PET-OMat-S (machine-learned potential) gives Au6InSn in Cmmm a mean atomic volume of 19.8 A^3/atom.
MACE-MPA-0 (machine-learned potential) predicts that CuAgSb2O4 in Pmn2_1 (remark: doubtful: it relaxed to a cell whose proportions differ from the given one's by over 8%) has a mean atomic volume of 15.2 A^3/atom.
MACE-MPA-0 (machine-learned potential) gives Pt5Cu3 in P4/mmm a bulk elastic modulus of 198 GPa.
DFT-LDA gives Ag6AsPS8 in Pm (remark: doubtful: it includes the strain energy of another functional's geometry) an E_form of -0.17 eV per atom.
rev-vdW-DF2 predicts that PbCO3 in Pmmn (remark: doubtful) has a directionally averaged hole effective mass (harmonic mean) of 2.746 m0.
PET-MAD-S 1.6 (machine-learned potential) predicts that AgCuHgGeS4 in I-4 has an elastic stiffness c44 of 28.02 GPa, a VRH Poisson's ratio of 0.356, an aggregate compressional wave velocity V_P of 4.012 km/s, a polycrystalline transverse sound velocity of 1.897 km/s and a θ_D from the mean sound velocity of 228.7 K.
SOGGA gives Ag2GeS3 in Cmc2_1 (-3.6% uniaxial strain parallel to [010]) a strain energy per atom of 4.103 meV atom⁻¹ and a tension-positive uniaxial stress of -1.662 GPa.
r2SCAN meta-GGA gives PbSi5 in Fmm2 (-3% uniaxial strain parallel to [100]) a mean atomic volume of 23.8 A^3/atom.